Simulation summary

Task: estimate the PBEsol result for neutral V_Ni in BaNi2P4 in I4/mmm (28-atom cell, from the pure elements).
Answer: E_f 1.72 eV

Q: What does PBE give for Na2TaNbO6 in R3?
A: The elastic modulus C44 is 43.38 GPa, the highest Gamma-point phonon wavenumber of the calculated cell is 897.5 cm^-1, the Poisson's ratio (Voigt–Reuss–Hill average) is 0.288, the polycrystalline longitudinal sound velocity is 5.746 km/s, the shear sound speed (polycrystalline) is 3.138 km/s and the Θ_D (elastic) is 451.6 K.

Q: What does HSE06 give for Au substituting for Cd (next to 1 S and 3 Se) in Cd2Zn2S3Se in P3m1 (1 in 8)?
A: The calculated widest DOS gap near the Fermi level E_F is 1.434 eV and the calculated HOMO-LUMO gap is 0.000 eV.

Q: What does PBE give for a (110)-cut slab of AlAs (aluminium arsenide) (about 10 Å thick, with P for the outermost As)?
A: The ionisation energy is 5.42 eV.

Task: estimate the PBEsol result for the (11-20) surface of TaNbC2 in P-6m2 (6.1 Å film).
Answer: vacuum work function 3.85 eV

Task: estimate the GFN1-xTB (tight binding) result for Ga substituting for Ge in diamond-cubic Ge in Fd-3m (1 in 32).
Answer: mean density of states in a window of roughly ±0.4 eV centred on E_F 0.187 states/eV per atom

Task: estimate the PBEsol result for the (100) surface plane of Ga3AsSb2 in I-4m2 (4.2 Å film).
Answer: mean nearest-neighbor separation 2.514 Å, separation of the film's two opposite outermost atomic planes 3.148 Å and minimum distance between any two atoms 2.392 Å

Task: estimate the r²SCAN result for the (100) surface of tetragonal ZrOS in P4/nmm (7.2 Å film).
Answer: EA 3.93 eV

Task: estimate the PBE result for Hf3CN2 in I4/mmm.
Answer: ΔE_f -1.56 eV per atom

Q: What does PET-OMAD-S (machine-learned potential) give for the (001) surface plane of gamma-lithium metaaluminate (4.7 Å film)?
A: The γ_surf is 1.68 J m-2.

Task: estimate the HSE06@PBE result for an atomically thin sheet of Re3Te2Se2Br in P-1 (2 layers).
Answer: ionisation energy 6.06 eV

Task: estimate the PET-OMAD-S (machine-learned potential) result for neutral Te_i in ZnTe (zinc telluride) in P63mc (36-atom cell, Te-rich) (remark: doubtful).
Answer: E_f 2.33 eV